Simulation summary

Within PBE0-D3(BJ)//ωB97X-D3(BJ), the ligand redistribution SiH₃N(CH₃)₂(g) + AlI₃(g) → SiH₂IN(CH₃)₂(g) + AlHI₂(g) (remark: not checked against measurements; the saddle lies below the separated products) is found to have a H(TS) − H(separated reactants) at 298 K on the singlet (S = 0) surface of 11.3 kJ/mol. the gas-phase reaction MoOCl4 + cyclo[OSiH2OSiH2OSiH2OSiH2] → MoO(OSiH2OSiH2OSiH2OSiH2Cl)Cl3 (second reactant: a molecular model of a siloxane ring of four Si; surface modeled: silica) was studied in PW6B95-D3(BJ)//ωB97X-D3(BJ) (remark: not checked against measurements), where its H(TS) − H(separated reactants) at 298 K on the singlet (S = 0) surface equals 47.0 kJ/mol. Within r2SCAN-D4//PBE0-D3(BJ), the gas-phase reaction Ir(iPr-amd)(CO)2 + H2 → IrH(CO)2 + HiPr-amd (iPr-amd: N,N'-diisopropylacetamidinato) (remark: not checked against measurements; the saddle lies below the separated products; oxidative addition wasn't searched) is found to have an apparent enthalpy barrier of the single step at 298 K, relative to infinitely separated reactants of 87.0 kJ/mol. the gas-phase protolysis Ni(CH2CHCH2)2 + CH3OH → Ni(CH2CHCH2)(CH3O) + CH3CHCH2 was studied in PBE0-D3(BJ)//ωB97X-D3(BJ) (remark: the same calculation in ωB97M-V missed its lab check on activation energies; the saddle lies below the separated products; part of the path wasn't followed, so the barrier may be higher), where its H(TS) − H(separated reactants) at 298 K on the singlet (S = 0) surface equals 40.8 kJ/mol. the gas-phase reaction In(acac)3 + HF → InF(acac)2 + Hacac (acac: acetylacetonato) was studied in r2SCAN-D4//PBE0-D3(BJ) (remark: not checked against measurements; the saddle lies below the separated products; the barrier from the reactants' complex may be much higher), where its apparent enthalpy barrier of the single step at 298 K, relative to infinitely separated reactants equals -2.8 kJ/mol. the gas-phase reaction PdCp(allyl) + HF → Pd(allyl)F + CpH was studied in PBE0-D3(BJ) (remark: not checked against measurements; the saddle lies below the separated products; the barrier from the reactants' complex may be much higher), where its apparent enthalpy barrier of the single step at 298 K, relative to infinitely separated reactants equals 33.0 kJ/mol and its activation entropy ΔS‡ at 298 K and 1 bar, elementary step, referenced to the isolated reactants equals -139 J/(mol K). Within ωB97M(2)//PBE0-D3(BJ), the gas-phase reaction PH2(NHtBu) → PH2(NH2) + Me2C=CH2 (remark: not checked against measurements) is found to have a one-step enthalpy of the transition state relative to the reactants at 298 K of 298.8 kJ/mol. Within PW6B95-D3(BJ)//ωB97X-D3(BJ) (ωB97X-V for some structures), the reaction of WOF₄ with SiH₄ to form WO(SiH₃)F₃ and HF in the gas phase (remark: not checked against measurements) is found to have a H(TS) − H(separated reactants) at 298 K on the singlet (S = 0) surface of 186.8 kJ/mol.